Computed values

BaPd2Ge2 [I4/mmm], wavelength: 633, thickness: 10 | PBE, from the optical spectrum | plasma energy of the free electrons 4.70 eV
HfBO [P-3m1] | r2SCAN+rVV10, from the optical spectrum | plasma energy of the free electrons 2.99 eV
tetragonal Ca1 Ge1 Pt1 Zn2 [No. 107] | r2SCAN, from the optical spectrum | plasma energy of the free electrons 5.64 eV
cubic Ag1 Mg3 [No. 225] | r2SCAN, from the optical spectrum | plasma energy of the free electrons 7.15 eV
hexagonal S1 Se1 Ta1 [No. 186] | r2SCAN, from the optical spectrum | plasma energy of the free electrons 1.99 eV
rhombohedral Li1 Mo1 O3 [No. 161], wavelength: 633, thickness: 10 | PBEsol, from the optical spectrum | plasma energy of the free electrons 4.67 eV
LuAgPb [F-43m], wavelength: 633, thickness: 10 | r2SCAN, from the optical spectrum | plasma energy of the free electrons 1.77 eV
tetragonal Sc1 Sn1 [No. 141] | r2SCAN, from the optical spectrum | plasma energy of the free electrons 3.11 eV
tetragonal Ba1 Bi4 Te2 Y2 [No. 99] | r2SCAN, from the optical spectrum | plasma energy of the free electrons 4.29 eV
triclinic I1 In1 Li1 [No. 2], wavelength: 633, thickness: 10 | r2SCAN+rVV10, from the optical spectrum | plasma energy of the free electrons 4.80 eV
hexagonal C1 Sc2 Tl1 [No. 194], wavelength: 633, thickness: 10 | r2SCAN, from the optical spectrum | plasma energy of the free electrons 3.81 eV
hexagonal Sc1 Te1 [No. 194], wavelength: 800, thickness: 10 | r2SCAN, from the optical spectrum | plasma energy of the free electrons 2.31 eV
Zr2Se2S [C2/m] | r2SCAN, from the optical spectrum | plasma energy of the free electrons 3.83 eV
cubic Al1 Ga1 Pd1 [No. 216] | r2SCAN, from the optical spectrum | plasma energy of the free electrons 8.71 eV
hexagonal Au5 Sr1 [No. 191] | r2SCAN, from the optical spectrum | plasma energy of the free electrons 6.25 eV
tetragonal Ca1 Ga2 Pd2 [No. 139], wavelength: 633, thickness: 10 | PBEsol, from the optical spectrum | plasma energy of the free electrons 6.17 eV
rhombohedral Hg1 S2 Ta1 [No. 166] | r2SCAN+rVV10, from the optical spectrum | plasma energy of the free electrons 3.99 eV
orthorhombic Hf3 N1 Pd1 [No. 63] | r2SCAN+rVV10, from the optical spectrum | plasma energy of the free electrons 3.35 eV
cubic Al1 Ge1 Pd2 [No. 225] | r2SCAN, from the optical spectrum | plasma energy of the free electrons 6.33 eV
trigonal Ni1 Sb1 Te1 [No. 156] | r2SCAN+rVV10, from the optical spectrum | plasma energy of the free electrons 5.70 eV
rhombohedral Mo1 S2 Se2 [No. 148] | r2SCAN, from the optical spectrum | plasma energy of the free electrons 2.19 eV
cubic Ca1 Hg2 Sr1 [No. 225] | r2SCAN, from the optical spectrum | plasma energy of the free electrons 5.70 eV
rhombohedral I2 Pm2 Tl1 [No. 166] | r2SCAN, from the optical spectrum | plasma energy of the free electrons 2.15 eV
tetragonal Ca1 Pd2 Zn2 [No. 139] | r2SCAN, from the optical spectrum | plasma energy of the free electrons 5.31 eV